Calculated properties

| Compound | Space group | Functional | Result |
|---|---|---|---|
| trigonal BaEuO2H2Cl2 | P3m1 | r2SCAN | electron mass (in the ab plane) 0.43 m_e; electron mass (along c) 0.45 m_e |
| VIrAl2 | P4/mmm | r2SCAN | resistivity times mean free path along worst axis 46.0 ×10⁻¹⁶ Ω m² |
| monoclinic MnYBaTe4 | P2_1/m | r²SCAN+rVV10 | mean Bader charge (Ba) 1.41 e; mean Bader charge (Y) 1.86 e; mean Bader charge (Mn) 0.85 e; mean Bader charge (Te) -1.03 e |
| tetragonal Ni3CuK4F12 | I4/mmm | r²SCAN+U | energy above hull 8 meV/atom; density 4.00 g/cm³ |
| tetragonal Ag2Sc3 | I4/mmm | r2SCAN | calculated band gap 0.00 eV |
| orthorhombic CuAsTe | Pnma | r2SCAN | permittivity at 633 nm (ε1) 9.7; permittivity at 633 nm (ε2) 12 |
| orthorhombic C14H8Br2O2 | P2_12_12 | HSE06 | calculated band gap 3.52 eV |
| triclinic Ti5Mn3Ca3Sr5O24 | P1 | r²SCAN+U shifted to the HSE06 gap | calculated onset above band gap 0.30 eV; onset of direct absorption at 10 per μm 3.03 eV; direct absorption at 589 nm 0.00 per μm; efficiency of an ideal solar cell 0.5 μm thick by direct absorption 10.1 % |
| tetragonal Sn3InPd4Y2 | P-4m2 | r2SCAN | electrons per atom (filled shells, In 5p) 2.2; band centre from the Fermi level (filled shells, In 5p) -3.21 eV; electrons per atom (filled shells, Sn 5s) 1.3; band centre from the Fermi level (filled shells, Sn 5s) -7.95 eV; electrons per atom (filled shells, Sn 5p) 2.9; band centre from the Fermi level (filled shells, Sn 5p) -3.05 eV |
| monoclinic NiCo2La2 | C2/m | r2SCAN | electrons per atom (filled shells, La 5d) 2.5; band centre from the Fermi level (filled shells, La 5d) -2.17 eV; electrons per atom (filled shells, La 4f) 0.2; band centre from the Fermi level (filled shells, La 4f) -1.58 eV; electrons per atom (filled shells, Ni 3d) 8.8; band centre from the Fermi level (filled shells, Ni 3d) -2.08 eV |
| orthorhombic Zn5Ag7Sc | Imm2 | r2SCAN | electrons per atom (filled shells, Sc 3d) 1.9; band centre from the Fermi level (filled shells, Sc 3d) -1.65 eV; electrons per atom (filled shells, Ag 4d) 9.9; band centre from the Fermi level (filled shells, Ag 4d) -5.13 eV; electrons per atom (filled shells, Zn 3d) 10; band centre from the Fermi level (filled shells, Zn 3d) -7.73 eV |
| monoclinic Sn3FeSc3 | C2/m | r2SCAN | states at the Fermi level 0.54 per eV per atom |